DFT results

| formula | space group | theory | states at the Fermi level [per eV per atom] |
|---|---|---|---|
| Sr3Pd2O5 | Immm, No. 71 | r2SCAN | 0.057 |
| NbNiGe2 | P4/nmm | r2SCAN | 0.38 |
| Pu2Rh3As | R-3m | r2SCAN | 0.86 |
| Mn3Co4Ge6 | Cmm2 | r2SCAN | 0.28 |
| Ca2MnCrN4 | Pmmn, No. 59 | r2SCAN | 0.053 |
| MoMnSi | P-62m, No. 189 | r2SCAN | 0.33 |
| Eu2PtSi3 | P6/mmm, No. 191 | r2SCAN | 0.81 |
| TaCoRu | P63/mmc | r2SCAN | 0.61 |
| Cu5Ag | Pmmm, No. 47 | r2SCAN | 0.28 |
| Cu3MoS4 | P-43m | r2SCAN | 0.67 |
| MoNiPd4 | P2/m, No. 10 | r2SCAN | 0.83 |
| Sr2CaPd | Pnma | r2SCAN | 0.60 |
| Mn2CoRh | Imm2, No. 44 | r2SCAN | 0.56 |
| SrFeGaP | P4/nmm, No. 129 | r2SCAN | 0.45 |
| Y2RhPd3Ge4 | P-4m2, No. 115 | r2SCAN | 0.52 |
| CaScAs | I4/mmm | r2SCAN | 0.47 |